Computed values

Lu2RuCF2 (Immm)
functional: r2SCAN+rVV10
states at Fermi level: 0.205 per eV per atom

Cu6P2S (I4/mmm, no. 139)
functional: r²SCAN
states at Fermi level: 0.36 per eV per atom

Tl3Cu2Se3 (thallium copper selenide) (P4mm, no. 99)
functional: r²SCAN
states at Fermi level: 0.308 per eV per atom

In-Sn compound In5Sn3 (Cmcm, no. 63)
functional: r²SCAN
states at Fermi level: 0.29 per eV per atom